Calculated properties

When potassium pentazolate (Pnma) is calculated with Boltzmann equation in r2SCAN, the mode-averaged phonon linewidth normalized by frequency at 300 K with the r2SCAN meta-GGA is 76.9 %. We ran r2SCAN+rVV10 on the (102) surface plane of Bi4O4Se3 (Amm2) and found that its surface energy per unit area is 0.59 J/m2. We ran r2SCAN on Rb2SiS3 (C2/m) and found that its density is 2.72 g cm⁻³, its formation energy with respect to competing phases is -39 meV/atom and its E_coh per atom is 3.81 eV/atom. We ran r2SCAN on Ba3Al5 (P63/mmc) and found that its density is 3.87 g cm⁻³, its formation energy with respect to competing phases is 4 meV/atom, its E_coh per atom is 3.30 eV/atom and its density of states at the Fermi level is 0.42 per eV per atom.